We ran binary-encounter-Bethe (BEB) theory on G0W0 levels//ωB97X-D3(BJ) on gaseous HfCpH3 (name: (cyclopentadienyl)trihydridohafnium) (remark: not checked against measurements) and found that its maximum total electron-impact ionization cross section is 17.8 Å² and its electron kinetic energy at the ionisation cross-section peak (E_peak) is 68 eV.
We ran binary-encounter-Bethe (BEB) theory on Hartree-Fock orbitals with an ωB97M-V threshold on gaseous BMe2(CH2SiMe3) (name: dimethyl(trimethylsilylmethyl)borane) (remark: this method missed its lab check) and found that its maximum total electron-impact ionization cross section is 22.2 Å².
We ran binary-encounter-Bethe (BEB) theory on G0W0 levels//ωB97X-D3(BJ) on gaseous HfCp2Cl2 (name: dichlorobis(cyclopentadienyl)hafnium) (remark: not checked against measurements) and found that its maximum total electron-impact ionization cross section is 35.3 Å² and its electron kinetic energy at the ionisation cross-section peak (E_peak) is 70 eV.
We ran binary-encounter-Bethe (BEB) theory on G0W0 levels//ωB97X-D3(BJ) on gaseous AsH(OH) (name: hydrido(hydroxo)arsenic) (remark: this method missed its lab check) and found that its maximum total electron-impact ionization cross section is 6.40 Å².
We ran binary-encounter-Bethe (BEB) theory on Hartree-Fock orbitals with an ωB97M-V threshold on gaseous BrF2 (name: bromine difluoride) (remark: this method missed its lab check) and found that its maximum total electron-impact ionization cross section is 5.16 Å².
When gaseous PH2F (name: fluorophosphine) is calculated with binary-encounter-Bethe (BEB) theory on Hartree-Fock orbitals with an ωB97M-V threshold (remark: this method missed its lab check), the maximum total electron-impact ionization cross section is 4.77 Å².
We ran binary-encounter-Bethe (BEB) theory on G0W0 levels//ωB97X-D3(BJ) on gaseous SiMe2(iPr) (name: isopropyldimethylsilicon) (remark: this method missed its lab check) and found that its maximum total electron-impact ionization cross section is 19.5 Å².
When gaseous In(SH) (name: (sulfanyl)indium) is calculated with binary-encounter-Bethe (BEB) theory on Hartree-Fock orbitals with an ωB97M-V threshold (remark: this method missed its lab check), the maximum total electron-impact ionization cross section is 8.78 Å².
We ran binary-encounter-Bethe (BEB) theory on G0W0 levels//ωB97X-D3(BJ) on gaseous Ga(NMe2)2 (name: bis(dimethylamido)gallium) (remark: this method missed its lab check) and found that its maximum total electron-impact ionization cross section is 21.0 Å².
When gaseous ZnMe2 (name: dimethylzinc) is calculated with binary-encounter-Bethe (BEB) theory on Hartree-Fock orbitals with an ωB97M-V threshold (remark: this method missed its lab check), the maximum total electron-impact ionization cross section is 9.07 Å².
When gaseous InMe(dmae) (name: (2-dimethylaminoethoxo)(methyl)indium) is calculated with binary-encounter-Bethe (BEB) theory on Hartree-Fock orbitals with an ωB97M-V threshold (remark: this method missed its lab check), the maximum total electron-impact ionization cross section is 20.7 Å².
When gaseous Hhfac (name: hexafluoroacetylacetone (enol)) is calculated with binary-encounter-Bethe (BEB) theory on G0W0 levels//ωB97X-D3(BJ) (remark: this method missed its lab check), the maximum total electron-impact ionization cross section is 18.0 Å².
When gaseous NiF (name: nickel monofluoride) is calculated with binary-encounter-Bethe (BEB) theory on Hartree-Fock orbitals with an ωB97M-V threshold (remark: not checked against measurements), the maximum total electron-impact ionization cross section is 4.93 Å² and the electron kinetic energy at the ionisation cross-section peak (E_peak) is 126 eV.
We ran binary-encounter-Bethe (BEB) theory on Hartree-Fock orbitals with an ωB97M-V threshold on gaseous BMeEt (name: ethyl(methyl)boron) (remark: this method missed its lab check) and found that its maximum total electron-impact ionization cross section is 10.8 Å².
When gaseous NHF2 (name: difluoroamine) is calculated with binary-encounter-Bethe (BEB) theory on G0W0 levels//ωB97X-D3(BJ) (remark: this method missed its lab check), the maximum total electron-impact ionization cross section is 4.56 Å².
We ran binary-encounter-Bethe (BEB) theory on G0W0 levels//ωB97X-D3(BJ) on gaseous Zn(O2CH)2 (name: bis(formato)zinc) (remark: this method missed its lab check) and found that its maximum total electron-impact ionization cross section is 12.2 Å².
When gaseous SeOF (name: fluorooxoselenium) is calculated with binary-encounter-Bethe (BEB) theory on Hartree-Fock orbitals with an ωB97M-V threshold (remark: this method missed its lab check), the maximum total electron-impact ionization cross section is 5.36 Å².
When gaseous Bi(vinyl)2 (name: divinylbismuth) is calculated with binary-encounter-Bethe (BEB) theory on Hartree-Fock orbitals with an ωB97M-V threshold (remark: this method missed its lab check), the maximum total electron-impact ionization cross section is 14.7 Å².
When gaseous SiH2(PMe3) (name: dihydrido(trimethylphosphine)silicon) is calculated with binary-encounter-Bethe (BEB) theory on Hartree-Fock orbitals with an ωB97M-V threshold (remark: this method missed its lab check), the maximum total electron-impact ionization cross section is 16.8 Å².
When gaseous AsO2F (name: fluorodioxoarsenic) is calculated with binary-encounter-Bethe (BEB) theory on Hartree-Fock orbitals with an ωB97M-V threshold (remark: this method missed its lab check), the maximum total electron-impact ionization cross section is 6.02 Å².
When gaseous Al(acac) (name: (acetylacetonato)aluminium) is calculated with binary-encounter-Bethe (BEB) theory on Hartree-Fock orbitals with an ωB97M-V threshold (remark: this method missed its lab check), the maximum total electron-impact ionization cross section is 16.5 Å².
We ran binary-encounter-Bethe (BEB) theory on Hartree-Fock orbitals with an ωB97M-V threshold on gaseous Al(SH)3 (name: tris(sulfanyl)aluminium) (remark: this method missed its lab check) and found that its maximum total electron-impact ionization cross section is 14.5 Å².
We ran binary-encounter-Bethe (BEB) theory on Hartree-Fock orbitals with an ωB97M-V threshold on gaseous ZnMe(NiPr2) (name: (diisopropylamido)(methyl)zinc) (remark: this method missed its lab check) and found that its maximum total electron-impact ionization cross section is 23.8 Å².
We ran binary-encounter-Bethe (BEB) theory on G0W0 levels//ωB97X-D3(BJ) on gaseous PdBr2 (name: palladium dibromide) (remark: not checked against measurements) and found that its maximum total electron-impact ionization cross section is 14.6 Å² and its electron kinetic energy at the ionisation cross-section peak (E_peak) is 70 eV.